When YSc2As3 (P4/mmm) is calculated with HSE06, the theoretical energy gap is 0.00 eV.
We ran PET-OMat-S (machine-learned potential) on Ga₂NP (P3m1) (under biaxial strain of -1.5% in the (0001) plane) and found that its energy difference ΔE with respect to the unstrained lattice is 4.859 meV/atom and its mean in-plane stress σ_∥ (positive = tensile) is -3.246 GPa.
We ran PBE on SiCO4 (P63mc) (remark: doubtful: it includes the strain energy of another functional's geometry) and found that its formation energy from the elements is -1.67 eV per atom.
When GeSb2Se4 (R-3m) (+0.75% biaxial strain in the (0001) plane) is calculated with PBE (remark: doubtful), the electronic density of states near the Fermi level (within about 0.2 eV) is 0.330 states/eV per atom.